Task: estimate the hybrid DFT (HSE06) result for a neutral Hg-on-Zn antisite (site 1 of 7) in HgZn7S8 in Cm (32-atom cell, from the pure elements) (remark: doubtful: it includes the strain energy of another functional's geometry).
Answer: defect formation energy 1.7 eV

Q: What does DFT (PBEsol) give for neutral Ga on the Ta site in orthorhombic TaGaO4 in Pnc2 (relative to the pure elements, supercell of 24 atoms)?
A: The defect formation energy is 7.7 eV.

Task: estimate the MACE-MPA-0 (machine-learned potential) result for a neutral missing Cu atom in cubic CuTi3 in Pm-3n (in the titanium-rich limit, using a cell of 32 atoms).
Answer: defect formation energy 2.0 eV

Task: estimate the DFT (r2SCAN) result for a neutral missing Rh atom in monoclinic Rh4Ru in C2/m (in the rhodium-rich limit, using a cell of 30 atoms).
Answer: defect formation energy 2.0 eV

Q: What does DFT (PBEsol) give for a neutral Pd vacancy in PtPdSi in Pnma (24-atom cell, from the pure elements)?
A: The defect formation energy is 1.5 eV.

Q: What does DFT (r2SCAN) give for a neutral S-on-Ga antisite (next to 1 Ga, 2 S and 1 Se) in a sheet of Ga2SeS (32-atom cell, from the pure elements)?
A: The defect formation energy is 3.0 eV.

Task: estimate the DFT (r2SCAN) result for a neutral missing Ca atom in cubic Y6CaSe8 in Fm-3m (relative to the pure elements, supercell of 60 atoms) (remark: doubtful).
Answer: defect formation energy 2.1 eV

Q: What does r2SCAN+SOC give for neutral H in an interstitial position in tetragonal GaCuZrGe in P4/nmm (relative to the pure elements, supercell of 32 atoms) (remark: doubtful: it includes the strain energy of another functional's geometry)?
A: The defect formation energy is 0.2 eV.

Task: estimate the DFT-LDA result for a neutral Ga-on-P antisite (next to 4 In) in In2GaP3 in Pmn21 (24-atom cell, from the pure elements) (remark: doubtful: it includes the strain energy of another functional's geometry).
Answer: defect formation energy 1.9 eV

Task: estimate the DFT (PBEsol) result for a neutral missing S atom (site 1 of 3) in a sheet of WTaS3Se (relative to the pure elements, supercell of 36 atoms).
Answer: defect formation energy 3.4 eV

Task: estimate the PET-OMat-S (machine-learned potential) result for a neutral Cu vacancy (site 1 of 3) in Cu5Ge in C2/m (36-atom cell, Cu-rich).
Answer: defect formation energy 0.7 eV

Q: What does PET-OMAD-S (machine-learned potential) give for neutral H in an interstitial position in monoclinic In9Ag2Sr3 in C2/m (relative to the pure elements, supercell of 28 atoms)?
A: The defect formation energy is 0.2 eV.

Task: estimate the mBEEF result for a neutral In vacancy (site 3 of 5) in In5GaP4Sb2 in P3m1 (36-atom cell, from the pure elements) (remark: doubtful: it includes the strain energy of another functional's geometry).
Answer: defect formation energy 1.5 eV

Task: estimate the hybrid DFT (HSE06) result for a neutral missing Cl atom (next to 3 Cd) in a sheet of Cd2MgCl6 (relative to the pure elements, supercell of 27 atoms).
Answer: defect formation energy 3.5 eV

Task: estimate the vdW-DF-cx result for a neutral Bi-on-Li antisite (site 2 of 2) in Li2AgBiCl6 in R3 (30-atom cell, from the pure elements) (remark: doubtful: it includes the strain energy of another functional's geometry).
Answer: defect formation energy 3.6 eV

Q: What does hybrid DFT (HSE06) give for neutral O in an interstitial position in monoclinic ZnSr2Ba in C2/m (relative to the pure elements, supercell of 32 atoms) (remark: doubtful: it includes the strain energy of another functional's geometry)?
A: The defect formation energy is -4.9 eV.

Q: What does r2SCAN+D3(BJ) give for a neutral O interstitial in BaYSe2F in P4/mmm (30-atom cell, from the pure elements)?
A: The defect formation energy is -1.5 eV.

Q: What does DFT (r2SCAN) give for a neutral P vacancy in Zr2Cu2Si2AsP in P4mm (32-atom cell, from the pure elements)?
A: The defect formation energy is 2.6 eV.

Q: What does PET-MAD-S 1.6 (machine-learned potential) give for neutral interstitial Pd in orthorhombic GaPd2La5 in Fmmm (relative to the pure elements, supercell of 32 atoms)?
A: The defect formation energy is -0.9 eV.

Task: estimate the DFT (PBEsol) result for a neutral missing Br atom in cubic SnFrBr3 in Pm-3m (relative to the pure elements, supercell of 35 atoms) (remark: doubtful).
Answer: defect formation energy 2.7 eV

Q: What does DFT (PBEsol) give for neutral C in an interstitial position in orthorhombic InAg2 in Pnma (in the silver-rich limit, using a cell of 24 atoms)?
A: The defect formation energy is 3.7 eV.

Task: estimate the r2SCAN+SOC result for a neutral missing vanadium atom (site 3 of 7) in orthorhombic Pd3V13 in Amm2 (in the palladium-rich limit, using a cell of 32 atoms) (remark: doubtful: it includes the strain energy of another functional's geometry).
Answer: defect formation energy 2.8 eV

Q: What does SevenNet-l3i5 (machine-learned potential) give for neutral Al on the Mg site (site 2 of 2) in tetragonal AlAg12Mg3 in P4/mmm (relative to the pure elements, supercell of 32 atoms)?
A: The defect formation energy is 0.3 eV.

Q: What does DFT (PBEsol) give for a neutral missing Te atom (next to 3 Pb and 3 Sn) in monoclinic SnPb4STe4 in C2/m (relative to the pure elements, supercell of 30 atoms)?
A: The defect formation energy is 2.1 eV.

Q: What does optPBE-vdW give for a neutral missing Sc atom in tetragonal Cu4ScP2 in P42/mnm (relative to the pure elements, supercell of 28 atoms) (remark: doubtful: it includes the strain energy of another functional's geometry)?
A: The defect formation energy is 2.9 eV.

Q: What does DFT (PBEsol) give for a neutral missing O atom (site 2 of 2) in rhombohedral SnK2TeO6 in R3 (relative to the pure elements, supercell of 30 atoms)?
A: The defect formation energy is 2.7 eV.

Task: estimate the DFT (r2SCAN) result for a neutral In interstitial in In5GaSe3S3 in P1 (36-atom cell, from the pure elements) (remark: doubtful: it includes the strain energy of another functional's geometry).
Answer: defect formation energy 1.8 eV

Q: What does SevenNet-0 (machine-learned potential) give for a neutral missing Br atom in vacancy-ordered double perovskite Cs2TeBr6 in Fm-3m (relative to the pure elements, supercell of 36 atoms)?
A: The defect formation energy is 0.7 eV.

Q: What does MACE-MPA-0 (machine-learned potential) give for neutral In on the Ga site (site 1 of 5) in trigonal Ga5InSb6 in P3m1 (relative to the pure elements, supercell of 48 atoms)?
A: The defect formation energy is 0.1 eV.

Q: What does MACE-MPA-0 (machine-learned potential) give for a neutral missing Ni atom (site 3 of 3) in hexagonal SnNi7 in P-6m2 (in the nickel-rich limit, using a cell of 24 atoms)?
A: The defect formation energy is 1.0 eV.

Q: What does DFT-LDA give for a neutral missing Ge atom (10-fold site) in hexagonal Ni7Ge4 in P-6m2 (in the nickel-rich limit, using a cell of 33 atoms) (remark: doubtful: it includes the strain energy of another functional's geometry)?
A: The defect formation energy is 0.9 eV.

Task: estimate the MS-B86bl result for a neutral missing Si atom (site 3 of 5) in tetragonal ordered RuGe0.125Si0.875 in P4/mmm (relative to the pure elements, supercell of 32 atoms) (remark: doubtful: it includes the strain energy of another functional's geometry).
Answer: defect formation energy 1.4 eV